Simulation summary

tantalum triselenide [P21/m] by rev-vdW-DF2 -> cell volume per atom 21.8 Å^3/atom
BrClFr5I3 [Cm] by PET-MAD-S 1.6 (machine-learned potential) -> enthalpy of formation -1.88 eV per atom
Al3BN2P2(11-20) slab [P3m1], 8.2 Å film by r2SCAN+D3(BJ)-ATM -> surface energy γ 0.77 J/m²
IrRu3S8 [R-3] by PBEsol -> DOS near EF (about ±0.4 eV) 0.331 states/eV per atom, VRH shear modulus G 131.9 GPa, aggregate Young's modulus Y (VRH) 322.9 GPa, frequency of the highest optical mode at Γ in the computed cell 440.6 1/cm, ΔH_mix relative to IrS2 (Pa-3) and RuS2 (Pa-3) -9.334 meV/atom, VRH Poisson's ratio 0.224
GeNbTi [P4/nmm] by PBEsol -> enthalpy of formation -0.57 eV per atom
Hf2TiS6, neutral S-on-Hf antisite in a sheet, 36-atom cell by r²SCAN (remark: doubtful) -> valence band maximum below the vacuum level 6.59 eV
Mg3Rh2Y3Zn [P31m] by HISS -> DOS near EF (about ±0.4 eV) 0.515 states/eV per atom
BPd6Y2 [R-3m] by PET-MAD-S 1.6 (machine-learned potential) (remark: doubtful; without LO-TO splitting) -> ω_max(Γ) 497 1/cm
yttrium oxyorthogermanate [C2/c], C-for-O substitution (CO) (site 5 of 5), 1 in 20 by SevenNet-0 (machine-learned potential) -> ΔE_sub 7.46 eV
Sc2RhPd [Immm] by BEEF-vdW -> DOS near EF (about ±0.4 eV) 0.650 states/eV per atom
Mg4IrCu [I422] by BLYP -> DOS near EF (about ±0.4 eV) 0.273 states/eV per atom
Cu9La2Mn3P7 [P-6], Te-for-P substitution (TeP) (next to 3 Cu and 6 Mn), 1 in 14 by PBEsol (remark: not the ground state) -> ΔE_sub 1.51 eV
Bi2Si2O7 [C2/m], Ge substituting for Si, 1 in 6 by HSE06 -> ΔE_sub 3.62 eV
Ni2Zr3Ge4 [C2/m] by r²SCAN -> lattice constant a 10.08 Å, lattice parameter b 3.999 Å, cell length c 7.742 Å, volumetric mass density 7.651 g/cc, mean nearest-neighbor separation 2.474 Å, cell angle beta (conventional cell) 108.6 degrees
BBaPd4 [Pnma], Pt-for-Pd substitution (PtPd) (11-fold site), 1 in 16 by r²SCAN -> ΔE_sub -0.25 eV
O3Sr [Aea2] by r2SCAN+SOC -> cell volume per atom 14.2 Å^3/atom
AuCu2Zn, (110) surface slab, about 9 Å thick ({101} on the underlying tetragonal axes) by HSE06 -> E_vac − EF 4.80 eV
AlIn2Mn3 [P2/m] by PBEsol -> calculated bandgap 0.00 eV
Cu2TaZn3(110) slab [P4/mmm], 8.0 Å film by r²SCAN -> calculated bandgap 0.00 eV
Br2Na4O [I4/mmm] by PBEsol -> low-frequency dielectric constant 9.1
Cu2OTi3(001) slab [P4132], 5.0 Å film by HSE06 -> E_vac − EF 3.82 eV
Ti2NbSn [Cmcm], (010) surface, 9.6 Å film by r²SCAN -> calculated bandgap 0.00 eV
Ni6In2N [Fm-3m], (111) surface, 17.3 Å film by N12 (remark: doubtful: it includes the strain energy of another functional's geometry) -> surface energy γ 1.43 J/m²
GaMgZn [C2/m] by HSE06 -> DOS near EF (about ±0.2 eV) 0.250 states/eV per atom